When gaseous SnF2(OH)2 (name: difluorodihydroxotin) is calculated with r²SCAN-D4//ωB97X-D3(BJ) (remark: not checked against measurements), the first vertical ionization energy is 11.92 eV, the ionization energy (adiabatic) is 11.21 eV, the vertical electron affinity (VEA) is 0.79 eV, the EA_ad is 1.85 eV and the negative-ion vertical detachment energy is 3.32 eV.
When gaseous Si(CF3) (name: (trifluoromethyl)silicon) is calculated with PBE0-D3(BJ)//ωB97X-D3(BJ) (remark: not checked against measurements), the first vertical ionization energy is 8.56 eV, the IE_ad (rearranged cation structure) is 6.78 eV, the vertical electron affinity (VEA) is 1.79 eV and the negative-ion vertical detachment energy is 2.06 eV.
We ran r²SCAN-D4//ωB97X-D3(BJ) on gaseous InMe(PH3) (name: methyl(phosphine)indium) (remark: not checked against measurements) and found that its first vertical ionization energy is 6.98 eV and its ionization energy (adiabatic) is 6.66 eV.
We ran r²SCAN-D4//ωB97X-D3(BJ) on gaseous SiN (name: silicon mononitride) (remark: not checked against measurements) and found that its first vertical ionization energy is 10.30 eV, its vertical electron affinity (VEA) is 2.80 eV and its negative-ion vertical detachment energy is 2.77 eV.
When gaseous ZrF4(CO) (name: carbonyltetrafluorozirconium) is calculated with ωB97M-V//ωB97X-D3(BJ) (remark: not checked against measurements; probably too low, as the hole spreads too widely), the first vertical ionization energy is 14.14 eV.
When gaseous SiCp (name: (cyclopentadienyl)silicon) is calculated with r²SCAN-D4//ωB97X-D3(BJ) (remark: not checked against measurements), the first vertical ionization energy is 6.05 eV and the ionization energy (adiabatic) is 5.11 eV.
We ran r²SCAN-D4//ωB97X-D3(BJ) on gaseous MoCl2 (name: molybdenum dichloride) (remark: not checked against measurements) and found that its first vertical ionization energy is 8.67 eV, its ionization energy (adiabatic) is 8.52 eV, its vertical electron affinity (VEA) is 1.69 eV, its EA_ad is 2.34 eV and its negative-ion vertical detachment energy is 2.72 eV.
We ran PBE0-D3(BJ)//ωB97X-D3(BJ) on gaseous WHCl4 (name: tetrachlorohydridotungsten) (remark: not checked against measurements) and found that its first vertical ionization energy is 8.34 eV, its ionization energy (adiabatic) is 8.11 eV, its vertical electron affinity (VEA) is 2.42 eV, its EA_ad is 3.01 eV and its negative-ion vertical detachment energy is 3.51 eV.